Calculated properties

| Crystal | Space group | System | Theory | Remark | Result | measured |
|---|---|---|---|---|---|---|
| NdHfSbO6 | P312, No. 149 | - | HSE06 hybrid DFT | 4f levels left out | computed electronic band gap 5.24 eV | - |
| alpha-GeS | - | - | optB86b-vdW | - | formation enthalpy -0.34 eV per atom | formation enthalpy = -69 kJ/mol (orthorhombic) |
| HfPt4Zn3 | Pmma, No. 51 | - | r2SCAN, harmonic | - | RMS displacement of Zn along one axis at 298 K (r2SCAN) 0.087 Å | - |
| ScFe4Si2 | Pnnm | - | r2SCAN, with independent particles | - | k (film, λ = 365 nm) 2.42; index of refraction of the film at 365 nm 2.27 | - |
| Ca2FeAlPO3 | P4/nmm, No. 129 | - | r2SCAN meta-GGA | - | formation enthalpy -2.52 eV per atom | - |
| rock-salt BaTe | - | temperature: 300, mass of: Ba, mass: 300.0 | Boltzmann equation in r2SCAN, with Ba's mass set to 300 | - | coherence fraction κ_C/(κ_P + κ_C) at 300 K from r2SCAN BTE calculations with one element's mass modified 1.00 %; r2SCAN BTE 4ph share of heat-carrying phonon scattering at T = 300 K with mass substitution on one element 13.0 %; phonon mean free path at 50% cumulative lattice thermal conductivity at 300 K (BTE, r2SCAN, one element's mass changed) 32.7 nm; r2SCAN phonon thermal conductivity in the a direction at 300 K from Boltzmann transport theory with one element's mass artificially altered 4.26 W m-1 K-1; r2SCAN lattice thermal conductivity κ_lat in the b direction at 300 K from the Boltzmann transport equation with one element's mass altered 4.26 W m-1 K-1; c-axis lattice thermal conductivity at 300 K from the Boltzmann transport equation in r2SCAN with the atomic mass of one element altered 4.26 W m-1 K-1 | - |
| Sr2MnS3 | Pnma, No. 62 | - | r2SCAN meta-GGA | - | TDDFT absorption depth at 30.4 nm 43.1 nm; TDDFT absorption depth at 58.4 nm 16.0 nm; TDDFT reflectance at 30.4 nm 0.67 %; TDDFT reflectance at 58.4 nm 2.9 % | - |
| MoTeSe | P-3m1 | - | HSE06 hybrid DFT | - | computed electronic band gap 0.88 eV | - |
| Nb2CoGa3 | P63/mmc, No. 194 | - | r2SCAN meta-GGA | - | computed electronic band gap 0.00 eV | - |
| hP12-WB2 | P63/mmc | - | r2SCAN meta-GGA | - | formation enthalpy -0.33 eV per atom | - |
| brownmillerite Sr2In2O5 | - | - | an independent-particle absorption spectrum (r2SCAN, shifted to HSE06's gap) | - | n at 589 nm (for ħω < direct E_g) 1.96; computed optical absorption edge minus bandgap 1.08 eV; optical birefringence at 589 nm 0.041; refractive index at a wavelength of 589 nm 1.964 | - |
| RuSbO4 | I41md | - | r2SCAN with the gap of HSE06, with independent particles | - | k (film, λ = 248 nm) 0.66; index of refraction of the film at 248 nm 2.22 | - |
| Li2SiSe3(100) slab | Cmc21, No. 36 | - | r2SCAN meta-GGA | - | surface formation energy 0.23 J m⁻² | - |
| rock-salt PbTe | - | - | G₀W₀@r2SCAN | - | electron complexity factor (G0W0) 5.7; G₀W₀ conduction-band effective mass in the light-mass direction 0.05 m0; m_e* (G0W0, heaviest direction) 0.05 m0; assured electron complexity factor (G0W0) 5.7; assured conduction-band density of states effective mass in the G0W0 approximation 0.17 m0 | - |
| Ti3GeO8 | C222 | - | Meep, on r2SCAN with the gap of HSE06 | - | wire-grid polarisation extinction ratio for 193 nm light 38.4 dB; wire-grid polarizer transmittance at 193 nm 29 % | - |
| Y3NiGe2 | Pnma, No. 62 | - | DFT (PBEsol) | - | bulk modulus K 82 GPa | - |